DFT results

| Compound | Case | Theory | Remark | Result |
|---|---|---|---|---|
| V_N–Sb_B pair in isolated 1L h-BN | - | r2SCAN+rVV10 + SOC | such values missed their lab check | (0/+) defect level above the top of the valence band 1.06 eV; position of the +1/0 defect transition level relative to E_vac -4.98 eV; (-/0) defect level above the top of the valence band 3.21 eV; position of the 0/-1 defect transition level relative to E_vac -2.83 eV |
| GaN (gallium nitride) | Li_Ga center, net spin 1 μB at charge -1 and 0 μB at charge -2 | HISS | this method missed its lab check | (2-/-) defect level above the top of the valence band 1.59 eV; (2-/-) defect level below the bottom of the conduction band 2.46 eV |